{"formula": "cubic Li2Se", "sg": "Fm-3m", "case": "on the lattice of Li2S", "xc": "DFT-PBEsol", "CBM effective mass [m_e]": 0.34}
{"formula": "tetragonal Cd3STe2", "sg": "I-4m2", "xc": "DFT-PBEsol", "CBM effective mass [m_e]": 0.06}
{"formula": "tetragonal MgZn2O3", "sg": "I-4m2", "xc": "RPBE+D3", "CBM effective mass [m_e]": 0.23}
{"formula": "BeTe", "sg": "F-43m", "xc": "DFT-PBE", "CBM effective mass [m_e]": 0.28}
{"formula": "tetragonal rutile SnO2", "case": "at 3 GPa", "xc": "PBE+SOC", "CBM effective mass [m_e]": 0.19, "observed": "SnO2 (P42/mnm) at ambient pressure: electron mass = 0.3 m_e (density-of-states)"}
{"formula": "Ga2AlAs3", "sg": "I-4m2", "case": "+1.5% uniaxial strain along [100]", "xc": "DFT-r2SCAN", "CBM effective mass [m_e]": 0.08}
{"formula": "rock-salt CaS", "case": "at 1 GPa", "xc": "DFT-PBE", "CBM effective mass [m_e]": 0.42}
{"formula": "cubic BAs", "sg": "F-43m", "case": "+3% biaxial strain in the (001) plane", "xc": "GFN1-xTB (tight binding)", "CBM effective mass [m_e]": 0.39}
{"formula": "YScGa2N4", "sg": "P4mm", "case": "on the lattice of YScIn2N4", "xc": "DFT (LDA)", "remark": "doubtful", "CBM effective mass [m_e]": 0.14}
{"formula": "cubic Rb2Te", "sg": "Fm-3m", "case": "on the lattice of Rb2Se", "xc": "r2SCAN+D4", "CBM effective mass [m_e]": 0.31}
{"formula": "half-Heusler HfNiSi", "xc": "SCAN", "CBM effective mass [m_e]": 0.64}
{"formula": "zircon LuVO4", "xc": "DFT-PBEsol", "CBM effective mass [m_e]": 1.09}